First-principles data

non-crystalline InGaZnO4 formed by cooling at 270 kelvin per picosecond, O atom (neighbours Zn at 1.87 Å (which has 4 O), Zn at 1.98 Å (5 O), In at 2.08 Å (6 O), In at 2.22 Å (6 O)), undefected host, quenched structure no. 3, broadening width 1 eV, energies corrected to reproduce the experimental peak in ZnO / LAK with a full core hole on r2SCAN geometries (remark: not checked against measurements; a learned potential made the glass) / peak cross-section of the O K-edge absorption (1st of 2 peaks): 1.23 Mb / peak cross-section of the O K-edge absorption (2nd of 2 peaks): 0.87 Mb